Simulation summary

The band of the wag of NH2 bonded to Hf and Si (the 3rd highest in wavenumber of 4 such; one mode per cell) at the reacting site after the step N-H* + HfI4 → N-HfI3* + HI on β-Si3N4(0001) with 6.0 NH2 and 6.0 NH per nm² (1.5 nm² cell) was studied in r2SCAN+rVV10 (remark: not checked against measurements; the product may have lower forms), where its IR intensity per cell with the field normal to the surface equals 52 km/mol.

Within rev-vdW-DF2, the band of the Hf-O stretch of O bonded to Hf and two W (mixed with the W-O stretch of O bonded to Hf and two W; one mode per cell) at the reacting site after the step HfCl4 → HfCl3* + Cl* on half a monolayer of O in threefold-hollow sites on W(110), 2×1 (simulation cell of 1.1 nm²) (remark: not checked against measurements; the product may have lower forms) is found to have an IR intensity per cell with the field normal to the surface of 32 km/mol.